DFT results

crystal	case	functional	remark	result
OH-terminated α-cristobalite SiO₂(101) bearing 4.9 single Si–OH groups per square nanometer	C atom (bonded to 3 H and Al) of intact adsorbed AlMeCl2, adsorbate coverage of 0.61 per nm²	HSE06 ΔSCF on r2SCAN+rVV10 geometries	its lab check passed, but had no case like this	C 1s binding energy (referenced to the vacuum level of the adsorbate-free surface, calibrated to one measured line) 289.05 eV
monoclinic HfO₂(1̄11) hydroxylated to 2.3 bridged and 2.3 terminal OH groups/nm²	C atom (bonded to 3 C and Hf; one of 2 alike) of intact adsorbed Hf(MeCp)2Me(OMe), adsorbate coverage of 0.76 per nm²	HSE06 ΔSCF on r2SCAN+rVV10 geometries	its lab check passed, but had no case like this	C 1s binding energy (referenced to the vacuum level of the adsorbate-free surface, calibrated to one measured line) 289.79 eV
clean Cu(111) surface	C atom (bonded to 2 H, C and Ga; one of 3 alike) of intact adsorbed GaEt3, adsorbate coverage of 1.14 per nm²	PBEsol ΔSCF on r2SCAN+rVV10 geometries	its lab check passed, but had no case like this	E_B(C 1s) (E_F = 0, calibrated to one experimental line) 283.08 eV
Ru(0001), with a full layer of H in fcc hollows	C atom (in C4H10AlO; bonded to 3 H and Al) of reacted AlMe2(OiPr) (split into C4H10AlO (on Ru) and CH4 (with H from the slab, with no bond to the surface)), coverage 0.99 per nm²	PBEsol ΔSCF on r2SCAN+rVV10 geometries	its lab check passed, but had no case like this; other products may be lower	E_B(C 1s) (E_F = 0, calibrated to one experimental line) 283.41 eV
clean (100) surface of silicon with p(2×2) ordering of buckled dimers	C atom (bonded to 2 O and C, and to Si of the surface) of intact adsorbed acetic acid, adsorbate coverage of 0.85 per nm²	HSE06 ΔSCF on r2SCAN+rVV10 geometries	-	C 1s binding energy (referenced to the vacuum level of the adsorbate-free surface, calibrated to one measured line) 291.72 eV
clean Co(0001) surface	C atom (bonded to H and 2 C, and to Co of the surface; C-C 1.42 to 1.44 Å, C-surface Co 2.04 Å; one of 3 alike) of intact adsorbed aniline, adsorbate coverage of 1.19 per nm²	PBEsol ΔSCF on r2SCAN+rVV10 geometries	its lab check passed, but had no case like this	E_B(C 1s) (E_F = 0, calibrated to one experimental line) 284.57 eV
amorphous Al2O3 with 7.2 OH per nm²	C atom (in a molecule with no bond to the surface; bonded to H and 2 C; one of 5 alike) of intact adsorbed PhSH, coverage 0.90 per nm²	r2SCAN ΔSCF on r2SCAN+rVV10 geometries	its lab check passed, but had no case like this; one small patch, and a learned potential made the glass; the surface is metastable, as it has a lower form	C 1s binding energy (referenced to the vacuum level of the adsorbate-free surface, calibrated to one measured line) 290.07 eV
bare TiN(100) surface	C atom (bonded to H and 2 C, and to Ti of the surface; one of 2 alike) of intact adsorbed benzaldehyde, adsorbate coverage of 0.86 per nm²	r2SCAN ΔSCF on r2SCAN+rVV10 geometries	its lab check passed, but had no case like this	E_B(C 1s) (E_F = 0, calibrated to one experimental line) 284.15 eV
bare RuAl(110) surface	C atom (in C14H17Ru; bonded to H, 2 C and Ru, and to Ru of the surface) of reacted Ru(EtCp)2 (split into C14H17Ru (on Al and Ru) and H (on Ru)), adsorbate coverage of 1.00 per nm²	RPBE ΔSCF on r2SCAN+rVV10 geometries	its lab check passed, but had no case like this; other products may be lower	E_B(C 1s) (E_F = 0, calibrated to one experimental line) 284.43 eV
bare W(110)	C atom (in C4H10Ga; bonded to 3 H and C; C-C 1.53 Å) of reacted GaEt3 (split into C4H10Ga (on W) and C2H5 (on W)), coverage 0.88 per nm²	r2SCAN ΔSCF on r2SCAN+rVV10 geometries	its lab check passed, but had no case like this; other products may be lower; a charge-transfer final state, so the main line may lie higher	E_B(C 1s) (E_F = 0, calibrated to one experimental line) 284.64 eV
Ir(111), with a quarter layer of O in fcc hollows (2×2)	C atom (bonded to 2 O and C, and to O of the surface) of intact adsorbed CF3COOH, coverage 0.98 per nm²	r2SCAN ΔSCF on r2SCAN+rVV10 geometries	its lab check passed, but had no case like this; at best metastable, as a reacted form is lower; a bond of the surface opens	E_B(C 1s) (E_F = 0, calibrated to one experimental line) 287.80 eV
O(2×1)/Mo(110) with threefold-hollow adsorption at θ_O = 0.5	C atom (in CH3S; bonded to 3 H and S) of reacted MeSH (split into CH3S (on Mo) and H (on Mo)), adsorbate coverage of 0.89 per nm²	RPBE ΔSCF on r2SCAN+rVV10 geometries	its lab check passed, but had no case like this; other products may be lower	E_B(C 1s) (E_F = 0, calibrated to one experimental line) 284.56 eV
bare C54-TiSi2(001)	C atom (in C6H7; bonded to H and 2 C, and to Ti of the surface; one of 4 alike) of reacted Pt(MeCp)Me3 (split into C3H9Pt (on Si and Ti) and C6H7 (on Ti)), coverage 0.64 per nm²	r2SCAN ΔSCF on r2SCAN+rVV10 geometries	its lab check passed, but had no case like this; the thin slab distorts; the surface is metastable, as it has a lower form; other products may be lower	E_B(C 1s) (E_F = 0, calibrated to one experimental line) 284.41 eV
gaseous (dimethylamino)trimethylsilane (SiMe3(NMe2))	C atom (bonded to 3 H and N; one of 2 alike), in the isolated-molecule limit	HSE06 ΔSCF on r2SCAN+rVV10 geometries	-	carbon 1s ionisation energy referred to the vacuum level and calibrated against one measured line 291.17 eV; carbon 1s core-electron binding energy shift (ΔCEBE) from C bonded to 4 H in gaseous CH₄ 0.33 eV
β-Si3N4(0001) with 6.0 NH2 and 6.0 NH per nm²	C atom (in C6H20N4Ta; bonded to 3 H and N; one of 6 alike) of the adsorbed product of the step N-Ta(NMe2)4* + NH3 → N-Ta(NH2)(NMe2)3* + HNMe2 (earlier: Ta(NMe2)5 binds at N-H and loses NMe2 as HNMe2), coverage 0.67 per nm²	HSE06 ΔSCF on r2SCAN+rVV10 geometries	its lab check passed, but had no case like this; the product may have lower forms	C 1s binding energy (referenced to the vacuum level of the adsorbate-free surface, calibrated to one measured line) 289.81 eV
bare Rh(111)	C atom (bonded to O, and to 3 Rh of the surface) of intact adsorbed CO, coverage 1.01 per nm²	PBEsol ΔSCF on r2SCAN+rVV10 geometries	-	E_B(C 1s) (E_F = 0, calibrated to one experimental line) 285.38 eV